Computed values

ZrTaSn2S8 [P2/m]; r2SCAN+D3(BJ); lattice constant a: 6.220 Å; lattice constant b: 3.579 Å; lattice constant c: 11.78 Å
FeCo3 [P4/nmm]; r2SCAN meta-GGA; lattice constant a: 2.813 Å; lattice constant c: 11.30 Å
CoRhMnSi [F-43m, cubic]; r2SCAN meta-GGA; lattice constant a: 5.796 Å
Sn9La2Mg [P4/mmm, tetragonal]; r2SCAN meta-GGA; lattice constant a: 4.778 Å; lattice constant c: 14.16 Å
ordered ZnSe0.75Te0.25 [Pmm2, orthorhombic], Sb_Te defect, 1 in 4; r2SCAN+D3(BJ); lattice constant a: 4.045 Å; lattice constant b: 8.219 Å; lattice constant c: 5.660 Å; mean distance from the doped site to its 4 nearest neighbours: 2.688 Å; change in volume per atom: -0.319 %
In6NAs5 [P3m1, trigonal]; r2SCAN meta-GGA; lattice constant a: 4.199 Å; lattice constant c: 20.61 Å
ordered SrAu2In0.5Ga1.5 [P-4m2, tetragonal]; r2SCAN meta-GGA; lattice constant a: 4.518 Å; lattice constant c: 10.87 Å
SnNi2Sb [Pbcm, orthorhombic]; r2SCAN meta-GGA; lattice constant a: 7.920 Å; lattice constant b: 6.802 Å; lattice constant c: 5.048 Å; density: 8.739 g/cm³; mean distance to the nearest neighbour: 2.556 Å; shortest distance between two atoms: 2.524 Å
Pt6TiMg [P4/mmm, tetragonal], W_Ti defect, 1 in 4; r2SCAN meta-GGA; lattice constant a: 3.930 Å; lattice constant c: 7.827 Å; mean distance from the doped site to its 12 nearest neighbours: 2.742 Å; change in volume per atom: 0.327 %
B20 AlPt, Mn_Pt defect, 6.25% Mn; DFT (PBEsol); lattice constant a: 4.869 Å; mean distance from the doped site to its 7 nearest neighbours: 2.649 Å; change in volume per atom: 0.039 %
Al3Au4La2Si [P-4m2, tetragonal], Pd_Au defect (site 1 of 3), 1 in 16; r2SCAN meta-GGA; lattice constant a: 4.427 Å; lattice constant c: 10.40 Å; mean distance from the doped site to its 4 nearest neighbours: 2.570 Å; change in volume per atom: -0.356 %
awaruite (FeNi3), Pd_Ni defect, 1 in 24; DFT (PBEsol); lattice constant a: 3.505 Å; mean distance from the doped site to its 12 nearest neighbours: 2.524 Å; change in volume per atom: 1.463 %
Pb2ZrNbO6 [R3m], In substituting for Pb (site 1 of 2), 1 in 8; r2SCAN meta-GGA; lattice constant a: 5.814 Å; lattice constant c: 14.39 Å; mean distance from the doped site to its 3 nearest neighbours: 2.763 Å; change in volume per atom: -0.267 %
Y8Si3Te3Se [R-3m]; r2SCAN meta-GGA; lattice constant a: 8.374 Å; lattice constant c: 20.91 Å
AlBAs2 [R3m, rhombohedral]; r2SCAN meta-GGA; lattice constant a: 3.695 Å; lattice constant c: 36.97 Å; density: 4.277 g/cm³; mean distance to the nearest neighbour: 2.197 Å; shortest distance between two atoms: 2.066 Å
Sn4Cu3CaO12 [Im-3, cubic], N_O defect, 1 in 24; r2SCAN meta-GGA; lattice constant a: 7.664 Å; mean distance from the doped site to its 3 nearest neighbours: 2.006 Å; change in volume per atom: 0.018 %
enargite-type Cu3SbS4, Se_S defect (site 2 of 3), 1 in 16; r2SCAN meta-GGA; lattice constant a: 7.572 Å; lattice constant b: 6.565 Å; lattice constant c: 6.290 Å; mean distance from the doped site to its 4 nearest neighbours: 2.445 Å; change in volume per atom: 0.991 %
Al4As3Sb [I-42m], Bi substituting for Sb, 1 in 4; r2SCAN meta-GGA; lattice constant a: 5.818 Å; lattice constant c: 11.59 Å; mean distance from the doped site to its 4 nearest neighbours: 2.673 Å; change in volume per atom: 0.469 %
CdGa2O4 [Ama2]; r2SCAN meta-GGA; lattice constant a: 8.334 Å; lattice constant b: 8.451 Å; lattice constant c: 5.270 Å
Pt2Si [P31m, trigonal], W_Pt defect (4-fold site), 1 in 18; DFT (PBEsol); lattice constant a: 6.505 Å; lattice constant c: 3.532 Å; mean distance from the doped site to its 4 nearest neighbours: 2.500 Å; change in volume per atom: 0.669 %
NiCuP [F-43m, cubic], Au_Ni defect, 1 in 8; r2SCAN meta-GGA; lattice constant a: 5.379 Å; mean distance from the doped site to its 4 nearest neighbours: 2.454 Å; change in volume per atom: 3.484 %
In2Cu2AgNi [P3m1, trigonal], Au_Ag defect, 1 in 6; r2SCAN meta-GGA; lattice constant a: 4.430 Å; lattice constant c: 5.415 Å; mean distance from the doped site to its 14 nearest neighbours: 2.868 Å; change in volume per atom: 0.003 %
Al4NiIr2Ru [P4mm, tetragonal], Pt_Ir defect (14-fold site), 1 in 8; r2SCAN meta-GGA; lattice constant a: 2.990 Å; lattice constant c: 11.65 Å; mean distance from the doped site to its 14 nearest neighbours: 2.767 Å; change in volume per atom: 0.452 %
Cu3Ni4Pd [P2/c, monoclinic], Pt_Pd defect, 1 in 4; r2SCAN meta-GGA; lattice constant a: 4.357 Å; lattice constant b: 5.130 Å; lattice constant c: 8.383 Å; mean distance from the doped site to its 12 nearest neighbours: 2.559 Å; change in volume per atom: 0.195 %
SnCd3Te4 [I-42m, tetragonal]; r2SCAN meta-GGA; lattice constant a: 6.759 Å; lattice constant c: 13.29 Å
Cu3SrGe2 [C2/m, monoclinic]; r2SCAN meta-GGA; lattice constant a: 15.72 Å; lattice constant b: 4.072 Å; lattice constant c: 7.253 Å; density: 6.639 g/cm³; mean distance to the nearest neighbour: 2.557 Å; β of the conventional cell: 114.1 °
L10 IrV, Ag_Ir defect, 1 in 16; r2SCAN meta-GGA; lattice constant a: 2.741 Å; lattice constant c: 3.654 Å; change in volume per atom: 0.610 %
Pb2MgSSe2 [P3m1, trigonal]; r2SCAN meta-GGA; lattice constant a: 4.126 Å; lattice constant c: 10.37 Å
GaZn2Sc [P4/mmm, tetragonal], In_Ga defect, 1 in 8; r2SCAN meta-GGA; lattice constant a: 4.029 Å; lattice constant c: 4.108 Å; mean distance from the doped site to its 12 nearest neighbours: 2.917 Å; change in volume per atom: 1.462 %
YPd4Au3 [Pmma], Ag substituting for Pd (site 1 of 2), 1 in 16; DFT (PBEsol); lattice constant a: 9.253 Å; lattice constant b: 5.919 Å; lattice constant c: 4.875 Å; mean distance from the doped site to its 12 nearest neighbours: 2.881 Å; change in volume per atom: 0.445 %
ordered GaP0.125As0.875 [P2, monoclinic]; r2SCAN meta-GGA; lattice constant a: 7.974 Å; lattice constant b: 5.639 Å; lattice constant c: 8.915 Å
Cu4Tl3NaTe2O12 [C2/m, monoclinic], In_Tl defect (site 2 of 2), 1 in 6; r2SCAN meta-GGA (remark: not the ground state); lattice constant a: 13.06 Å; lattice constant b: 9.385 Å; lattice constant c: 5.238 Å; mean distance from the doped site to its 6 nearest neighbours: 2.674 Å; change in volume per atom: 0.157 %